Calculated properties

crystal  case  functional  remark  net spin on the atom (in its Voronoi cell) [electrons]
diamond cubic Si  aluminum–vacancy pair, charge -1, spin 1, about D3d symmetry, nucleus: Si with 4 Si at 2.34 to 2.36 Å, 2.35 Å from the atom with the most spin, mean of 12 alike  DD-PBE0 on HSE06 geometries  the ground state is unsure  0.021